| compound | system | functional | remark | isotropic ¹¹⁹Sn hyperfine coupling a [MHz] | axial ¹¹⁹Sn hyperfine coupling b (A∥ = a + 2b) [MHz] |
|---|---|---|---|---|---|
| tetragonal rutile tin dioxide | missing Sn atom (v_Sn), charge -1, spin 1/2, about C1 symmetry, nucleus: Sn with 6 O at 1.92 to 2.25 Å, 3.0 Å from the atom with the most spin | DD-PBE0 on HSE06 geometries | the state is in doubt; the isotropic part lacks core polarization | 58.6 | 2.16 |